Computed values

a mean-field microkinetic model on RPBE//rev-vdW-DF2 (worse than guessing on published processes) run on Ir thermal ALD on Ir(111) with Ir(Me-amd)(CO)2 precursor and H2O2 co-reactant, doses: 10 Pa for 2 s then 100 Pa for 10 s, with 5 s purges, Me-amd: N,N'-dimethylacetamidinate (remark: this model missed its lab check; the model has no sink for the precursor's carbon, so any that stays limits growth; etching; that may be false, as this functional puts deposition too far uphill; etching may be this functional's error) finished: net Ir deposition per ALD cycle at 200 °C = -8.1 atoms/nm², net Ir deposition per ALD cycle at 300 °C = -61 atoms/nm², net Ir deposition per ALD cycle at 400 °C = -210 atoms/nm²